## Sr$_2$PdAg (R3m)
PET-MAD-S 1.6 (machine-learned potential) results
formation energy: -0.38 eV/atom

## Ta$_4$Nb$_2$Mo$_3$W$_3$ (I4/mmm)
PET-OMat-S (machine-learned potential) results
shear modulus (Hill average): 61.17 GPa
Young's modulus (Hill average): 168.4 GPa
highest zone-centre vibration of the computed cell: 238.8 cm⁻¹
energy of mixing from Ta2NbMo3 and Ta2NbW3 in the P4/mmm structure: -0.218 meV/atom
Poisson's ratio (Hill average): 0.376
longitudinal speed of sound in a polycrystal: 4.649 km/s

## Nb$_3$Ge$_5$As (C2)
PET-MAD-S 1.6 (machine-learned potential) results
volume: 16.2 Å³/atom

## YCoNiB$_2$ (I-4m2)
DFT-HSE06 results
bulk modulus: 154 GPa

## Cs4H4TeSSe2 (Cm)
DFT-PBEsol results
density: 3.583 g/cm³
mean distance to the nearest neighbour: 2.090 Å
lattice constant a: 9.300 Å
lattice constant b: 11.67 Å
lattice constant c: 8.002 Å
β of the conventional cell: 114.4 °

## Zr4Nb4Al3Ga (Amm2)
DFT-r2SCAN results
mean distance from Al to its 9 nearest neighbours: 2.835 Å

## SrCuSi (I41md)
AM05 results
formation energy: -0.29 eV/atom

## In$_2$SnI$_4$ (C2/m)
MACE-MPA-0 (machine-learned potential) results
formation energy: -0.63 eV/atom

## Ag$_2$Ga$_2$GeO$_6$ (C2/m), at 12 GPa
DFT-PBEsol results
longest distance from Ga to its first shell of neighbours: 1.976 Å
change in volume: -11.41 %

## KNO$_2$ (C2)
SevenNet-0+D3(BJ) (machine-learned potential) results
remark: without LO-TO splitting
highest zone-center phonon frequency: 1284 cm-1

## ordered SrZnInAl$_{1.5}$Ga$_{0.5}$ (C2)
DFT-PBEsol results
bulk modulus: 54 GPa

## K$_4$OI$_2$ (I4/mmm)
DFT-PBEsol results
static dielectric constant: 7.2